DFT results

formula & space group & functional & atomic volume [Å3/atom] \\
\hline
hexagonal Ti$_{6}$InSn & P-6m2, No. 187 & HISS & 17.5 \\
BaP2 & I41/amd & HSE06 & 24.8 \\